DFT results

With r2SCAN meta-GGA, we obtain for SrZrO3 in Cmcm a calculated bandgap of 4.1 eV.
Calculations on a neutral O vacancy in BiMg2O2(PO4) in Cmcm with r2SCAN meta-GGA yield a total magnetic moment difference (cell with one vacancy minus perfect cell) of 0.00 μ_B.
With r2SCAN meta-GGA, we obtain for beta-Y₅Mg₂₄ a rigidity modulus of 22 GPa and a modulus of elasticity in tension of 57 GPa.
With r2SCAN meta-GGA, we obtain for TiNb₇ in I4/mmm an elongation ratio of the Wulff shape of 1, a flatness of the crystal's equilibrium form of 1.01, a Wulff area ratio A_{hkl}/A_total for the dominant form of 30 %, an area-averaged γ of the equilibrium crystal shape (ECS) of 2.24 J/m^2, a 5 nm particle formation energy of 0.333 eV atom⁻¹ and a particle sphericity from the Wulff construction of 0.96.
Calculations on MnF2 in Pbcn with r2SCAN+U yield a ρ_calc of 3.99 g/cc and a decomposition energy (negative if stable) of -210 meV/atom. Measurements on it find a density of 3.99 g/cm³ (orthorhombic high-pressure phase (II), X-ray density, X-ray diffraction).
With r2SCAN meta-GGA, we obtain for a (0001) slab of WNiP₂ in P6₃/mmc (remark: on (0001)) a DFT-r2SCAN reaction barrier for H₂S dissociation starting from the free molecule and clean surface of 0.00 eV.
With HSE06 hybrid DFT, we obtain for ZnSnBiAs in Cc a calculated Eg^dir of 0.14 eV.
Calculations on the (010) surface of V5GaC2 in Immm with r2SCAN meta-GGA yield a work function of 3.6 eV.
With r2SCAN meta-GGA, we obtain for Heusler Cu2TiIn in Fm-3m a bulk modulus B of 135 GPa.
Calculations on TiVC₂ in R3̄m (face: (0 0 1), rich: C) with r2SCAN meta-GGA yield a surface energy of the most stable (001) termination in the C-rich limit of 3.23 J/m^2 and a WF of the (001) termination with the lowest surface energy at the C-rich chemical potential limit of 4.60 eV.
Calculations on Mn₅Ge in Amm2 with r2SCAN meta-GGA yield a ρ_calc of 6.61 g/cc, a decomposition energy (negative if stable) of 57 meV/atom, a cohesive energy of 3.39 eV atom⁻¹ and a D(EF) of 0.55 per eV per atom.
Calculations on the (113) surface of SrAg2Bi2 in P4/nmm with r2SCAN+rVV10 yield a γ_surf of 0.7 J/m^2.
With r2SCAN meta-GGA, we obtain for Nb₁₀Ge₆C in P3̄1m a ρ_calc of 8.44 g/cc, a cohesive energy of 6.21 eV atom⁻¹ and a D(EF) of 0.543 per eV per atom.
Calculations on a (112̄2) slab of Zr₅Sb₃P in P6₃/mcm with r2SCAN meta-GGA yield a γ_surf of 1.1 J/m^2.
Calculations on a (0001) slab of Co₃Si in P6₃/mmc (slab: large) with RPBE yield a DFT-RPBE adsorption energy E_ads of N of -0.07 eV, a DFT-RPBE adsorption energy E_ads of O of 0.01 eV and a nitrogen adsorption energy minus oxygen adsorption energy calculated with the RPBE functional of -0.077 eV.
With HSEsol, we obtain for Cs₁₆Ag₈Sc₇GaBr₄₈ in Fm3̄m a calculated bandgap of 3.1 eV.